Simulation summary

At the r2SCAN level, zinc oxide in P63mc (wurtzite phase, under pure shear stress on the (11-22) plane in the [11-2-3] direction) shows a minimum eigenvalue of the acoustic tensor at 14% shear strain of 14.5 GPa.

At the PBE0-D3(BJ) level, the gas-phase reaction LaCp3(CO) → LaCp3 + CO (remark: not checked against measurements) shows a bond dissociation enthalpy, ΔH_298 of 41.7 kJ mol⁻¹ and a molar reaction entropy Δ_rS_m at 298 K and 1 bar of 135 J/(mol K).

At the HSE06 on r²SCAN geometries level, a Zn atom (neighbours O at 1.90, 1.93, 1.98 and 2.00 Å; nearest metal In at 2.74 Å; 3.99 Å from the defect) at interstitial H (charge +1; as a hydroxyl; nearest metals In at 2.6 Å, In at 2.6 Å, In at 2.7 Å, Ga at 2.8 Å and Ga at 2.9 Å) in amorphous indium gallium zinc oxide with an atomic ratio of In:Ga:Zn = 3:1:2 (remark: such values missed their lab check; a learned potential made the glass) shows a C_Q(⁶⁷Zn) of -20.7 MHz and an asymmetry parameter of the nuclear quadrupole interaction of 0.28.

According to optB88-vdW on rev-vdW-DF2 geometries, an ordered monolayer of the phosphonic acid C12H27O3P (R-PO(OH)2 → RPO3H* + H*, R = dodecyl, H* on a surface anion) on pristine α-Al2O3(0001) (5.11 molecules/nm², 1 per cell) (remark: this kind of calculation missed its lab check; such changes were mostly too negative; protons moved, so the layer isn't quite the equation's product; includes a rearrangement of the surface) has a work function change upon coating (vacuum level shift, no band bending) of -0.18 eV.

At the RPBE + Boltzmann transport with electron-phonon scattering level, fluorite-type Ga2Pt in Fm-3m (remark: the same calculation in r2SCAN missed its lab check on Hall coefficients for a constant mean free path) shows an ordinary Hall coefficient for ωcτ ≪ 1 at 295 K (RH < 0 for electrons) of 1.61 ×10⁻¹⁰ m³/C and a μ_Hall (T = 295 K, e-ph scattering only) of 12 cm² V⁻¹ s⁻¹.

At the r²SCAN-D4//ωB97X-D3(BJ) level, gaseous MoCl2(NCMe)2 (name: bis(acetonitrile)dichloromolybdenum) (remark: not checked against measurements) shows a vertical ionisation energy (VIE) of 6.52 eV and an ionization energy (adiabatic) of 6.05 eV.

According to r²SCAN-D4//PBE0-D3(BJ), the gas-phase reaction BMe2(NiPr2) → BMe2(NHiPr) + propene (remark: not checked against measurements) has a heat of reaction at 298 K (ΔH, negative if exothermic) of 47.4 kJ mol⁻¹.

According to RPBE + transition-state theory with r²SCAN vibrations, the Si monovacancy on the mixed Si–Ti termination of C49-type TiSi2(001) (bulk-terminated surface) (remark: the same calculation in r2SCAN missed its lab check on pure metals' adatoms; this ideal face wouldn't be stable in equilibrium) has a log₁₀(D⊥ / cm² s⁻¹) of the defect at 300 °C, perpendicular to [100] of -18.2, a decimal logarithm of the thickness-weighted surface mass diffusivity δD in cm³/s at 100 °C, across [100], in the stoichiometric crystal of -47.0, a decimal logarithm of the thickness-weighted surface mass diffusivity δD in cm³/s at 300 °C, across [100], in the stoichiometric crystal of -33.8 and a decimal logarithm of the thickness-weighted surface mass diffusivity δD in cm³/s at 400 °C, across [100], in the stoichiometric crystal of -30.1.

According to r²SCAN on r²SCAN+rVV10 geometries, a free-standing (100) film of 6 cation layers cut from polar orthorhombic (Pca21) Hf0.5Zr0.5O2 (polar axis c, Hf and Zr in alternate planes, 1×2 cell, bare, doped with 2 Y for Hf and 1 O vacancy per 51 Å² cell, dopants in the middle layers) (remark: not checked against measurements; the doped film is only metastable; its sign can depend on which middle layer the dopants took) has a change in the vacuum-level step ΔE_vac due to doping (high-E_vac minus low-E_vac surface, labeled before doping) of -0.44 eV.

According to RPBE//r²SCAN+rVV10, the reaction Cl(g) → Cl(surface) on initially bare Mo(100), after adsorbing 20.2 Cl per nm² (0.79 nm² cell) (remark: r2SCAN+rVV10 missed its lab check; a rebuilt layer, which a real surface needn't reach; its electronic state is in doubt; r2SCAN+rVV10's magnetism here may be an artefact) has an average reaction energy from zero to this coverage of -2.71 eV.

At the HSE06 level, a W-on-Zn substitution in indium gallium zinc oxide in R3m (ordered model, q = +4) (remark: its small supercell probably lowers the symmetry) shows a radial distance R of the 3 nearest O atoms from W of 1.79 angstrom, a W–O bond-stretching force constant (3 nearest O neighbours) of 33.4 eV/Å², a d(W–O) for the 4th nearest O atom of 1.81 angstrom, a spring constant along the line from tungsten to the 4th closest oxygen atom of 27.9 eV/Å², a d(W–O) for the 5th nearest O atom of 2.30 angstrom and a spring constant along the line from tungsten to the 5th closest oxygen atom of -1.2 eV/Å².

At the harmonic transition-state theory on rev-vdW-DF2 level, splitting of chemisorbed SiHI into adsorbed SiH and an iodine adatom on Si-terminated TaSi2(10-12) (remark: this method missed its lab check on barriers; the surface itself rearranges) shows a lg(k_rev/s⁻¹) at 300 °C, site-normalised, unit coverages of 3.0.

At the LDA level, Ba-doped SrTiO3 perovskite (4 Ba replacing Sr per 8 f.u.) (one quasi-random cell, (001) film at -1% biaxial strain, space group P42mc, pseudocubic axes a ≤ b) (remark: the same calculation in PBEsol on the r2SCAN+rVV10 structure missed its lab check; for one orientation of the dopants) shows an optical dielectric constant ε_opt (E ∥ a) of 6.43, an ε^∞_bb of 6.43 and an ε^∞_cc of 5.93.

According to LDA, KTaO3 perovskite ((001) epitaxial film at a biaxial misfit strain of -3%, I4cm phase, pseudocubic axes chosen so that a ≤ b) (remark: the same calculation in PBEsol on the r2SCAN+rVV10 structure missed its lab check; functionals give different space groups) has an optical dielectric constant ε_opt (E ∥ a) of 5.25, an ε^∞_bb of 5.25 and an ε^∞_cc of 4.77.

At the LAK on r²SCAN geometries level, In2O3 (Ia-3) with Nb on 6.25% of the In sites (1.9×10²¹ cm⁻³) (periodic array of neutral dopants, site beside 6 O, at the undoped r2SCAN lattice, site symmetry 2, no spin-orbit coupling) (remark: not checked against measurements; another form is close in energy, and other methods may prefer it) shows an energy shift on doping of the lowest component of the split valence band maximum in the minority-spin channel of -0.133 eV, a host VBM character of the lowest VBM-derived minority-spin level of 21 %, an energy shift on doping of the second-lowest component of the split valence band maximum in the minority-spin channel of -0.085 eV and a minority-spin spectral weight of the second-lowest level of the split valence band edge of 60 %.

At the HSE06 level, an As-on-S substitution in molybdenite (molybdenum disulfide) in P63/mmc (remark: not checked against measurements) shows an upper limit of the stable charge-state range of 0.00 e and a lowest thermodynamically stable charge state of -1 e.